{"compound": "MoFeIrPb", "space_group": "R3m", "method": "PET-OMat-S (machine-learned potential)", "energy of formation [eV/atom]": 0.50}
{"compound": "V3Fe2Co3", "space_group": "Pm", "method": "SevenNet-l3i5 (machine-learned potential)", "energy of formation [eV/atom]": -0.10}
{"compound": "rhombohedral KAg3S2", "space_group": "No. 166", "method": "vdW-DF-C09", "energy of formation [eV/atom]": -0.41}
{"compound": "orthorhombic RbMgAuTe2", "space_group": "No. 67", "method": "DFT-LDA", "energy of formation [eV/atom]": -0.67}
{"compound": "cubic CaMgNi4", "space_group": "No. 216", "method": "SevenNet-0 (machine-learned potential)", "energy of formation [eV/atom]": -0.22}
{"compound": "hexagonal Zr4RuAlC2", "space_group": "No. 187", "method": "RPA@r2SCAN", "energy of formation [eV/atom]": -0.64}
{"compound": "tetragonal TaPd2Au", "space_group": "No. 139", "method": "r2SCAN meta-GGA", "energy of formation [eV/atom]": -0.34}
{"compound": "C5H4N2Se2", "space_group": "P21/m", "method": "DFT-LDA", "remark": "doubtful: it includes the strain energy of another functional's geometry", "energy of formation [eV/atom]": 0.06}
{"compound": "cubic Sr2CoVO6", "space_group": "No. 225", "method": "HSE06 hybrid DFT", "energy of formation [eV/atom]": -2.45}
{"compound": "Zr4Ti2MoBi", "space_group": "Amm2", "method": "MACE-MPA-0 (machine-learned potential)", "energy of formation [eV/atom]": -0.03}
{"compound": "CoAlGe", "space_group": "Pnma", "method": "WC", "remark": "doubtful: it includes the strain energy of another functional's geometry", "energy of formation [eV/atom]": -0.36}
{"compound": "rhombohedral ordered Mg0.25Cd0.5Zn0.25Te", "space_group": "No. 160", "system": "R3m ordering, 10% unlike pairs", "method": "DFT-LDA", "remark": "doubtful: it includes the strain energy of another functional's geometry", "energy of formation [eV/atom]": -0.39}
{"compound": "Sr2CuO2Cl2", "space_group": "I4/mmm", "method": "DFT-LDA", "energy of formation [eV/atom]": -2.55}
{"compound": "trigonal ordered Hf0.75Zr0.25Sb0.5As0.5", "space_group": "No. 164", "system": "P-3m1 ordering, 20% unlike pairs", "method": "optPBE-vdW", "remark": "doubtful: it includes the strain energy of another functional's geometry", "energy of formation [eV/atom]": -0.81}
{"compound": "orthorhombic NiGe3S4", "space_group": "No. 47", "method": "r2SCAN meta-GGA", "remark": "doubtful: it includes the strain energy of another functional's geometry", "energy of formation [eV/atom]": -0.18}
{"compound": "tetragonal Cs3NbO4", "space_group": "No. 121", "method": "r2SCAN meta-GGA", "energy of formation [eV/atom]": -2.37}
{"compound": "SnGeSi6", "space_group": "P1", "method": "r2SCAN meta-GGA", "energy of formation [eV/atom]": 0.06}
{"compound": "MnVSe3", "space_group": "P21/m", "method": "rVV10", "energy of formation [eV/atom]": -0.54}
{"compound": "orthorhombic Y2Pt3Pd3", "space_group": "No. 47", "method": "WC", "remark": "doubtful: it includes the strain energy of another functional's geometry", "energy of formation [eV/atom]": -0.94}
{"compound": "Pb5S2Te3", "space_group": "R-3m", "method": "DFT (PBEsol)", "energy of formation [eV/atom]": -0.43}
{"compound": "monoclinic Mo3ReS6Te2", "space_group": "No. 8", "method": "r2SCAN+D3(BJ)", "energy of formation [eV/atom]": -0.70}
{"compound": "cubic Ti7Ni", "space_group": "No. 229", "method": "BEEF-vdW", "energy of formation [eV/atom]": 0.02}
{"compound": "tetragonal Li2BaGeO4", "space_group": "No. 121", "method": "PBEsol+D3(BJ)", "energy of formation [eV/atom]": -2.44}
{"compound": "cubic PbHg3Te4", "space_group": "No. 215", "method": "DFT-LDA", "energy of formation [eV/atom]": -0.08}